Calculations on ZnNi₅ in Cmmm (under uniaxial strain of +1.5% in the [100] direction) with hybrid DFT (HSE06) yield a near-Fermi-level density of states (DOS, window half-width ≈ 0.2 eV) of 0.340 states/eV per atom, a spin polarization near the Fermi level of -41.67 % and a maximum site-projected spin moment of 0.784 μ_B.

Calculations on C₆H₈N₂O₂ in P2₁/c (under biaxial strain of +2.4% in the (001) plane, other dimensions fixed) with RS-DDH yield a theoretical band gap of 4.55 eV.

With HSEsol, we obtain for Co₄PdCu in P-6 (in the Co₄NiCu lattice) a near-Fermi-level density of states (DOS, window half-width ≈ 0.2 eV) of 0.400 states/eV per atom, a spin polarization near the Fermi level of -47.24 % and a maximum site-projected spin moment of 2.116 μ_B.

With SevenNet-l3i5 (machine-learned potential), we obtain for LiRuSe₃ in R-3 (remark: without LO-TO splitting) a top zone-centre optical mode of 283 cm⁻¹.